[GLLB-SC] Ba3CaSe4 (space group Cmmm), on the lattice of Ba3CaTe4: theoretical minimum vertical band gap = 4.540 eV
[DD-r2SCANH+SOC] Co2NbSi2Ta (space group P-4m2), biaxially strained by -0.75% in the (001) plane (remark: doubtful: the step to a band edge, which was taken from another method's bands, may not hold here): theoretical minimum vertical band gap = 1.794 eV
[HSE06+D3(BJ)] ZnSnS3 (space group R-3): theoretical minimum vertical band gap = 2.353 eV
[HSE06 hybrid DFT] MgBe3S2Te2 (space group Amm2): theoretical minimum vertical band gap = 1.699 eV, hole effective mass (harmonic mean over directions) = 0.428 mₑ
[PBE0] Cs2KLaF6 (space group Fm-3m): theoretical minimum vertical band gap = 8.815 eV
[HLE17] Mg2BrI3 (space group Pm), +3% uniaxial strain along [010], other dimensions held: theoretical minimum vertical band gap = 4.463 eV
[r2SCAN meta-GGA] Ge7S2SeTe4 (space group R3m): theoretical minimum vertical band gap = 0.693 eV
[DFT (PBEsol)] AlN2Sc (space group C2/m), +3% (100) biaxial strain, out-of-plane dimension fixed: theoretical minimum vertical band gap = 1.250 eV
[M06-SX] Ga2In2P3Sb (space group Cmm2): theoretical minimum vertical band gap = 0.786 eV
[HSE06+D3(BJ)] NP (space group P1): theoretical minimum vertical band gap = 2.975 eV
[DD-RSH-CAM+SOC] O2Zr (space group P4_2/nmc): theoretical minimum vertical band gap = 6.898 eV [measured: O2Zr (tetragonal, P42/nmc): smallest direct gap 5.87 eV (film, nanostructure, 5 nm layers in Al2O3 nanolaminate, Al2O3 absorption subtracted, optical transmission and reflection)]
[DD-RSH-CAM] KRbSe (space group F-43m): theoretical minimum vertical band gap = 4.160 eV
[HISS] AlGa3Mg2O8 (space group R-3m): theoretical minimum vertical band gap = 6.435 eV
[GW (G0W0 from PBE)] half-Heusler BiLiMg (space group F-43m): theoretical minimum vertical band gap = 1.187 eV [measured: band gap 0.4 eV (antifluorite type)]
[WC] OS2Sr3 (space group P-3m1): theoretical minimum vertical band gap = 2.764 eV
[DFT (PBEsol)] AlIn3N4 (space group P-43m): theoretical minimum vertical band gap = 0.527 eV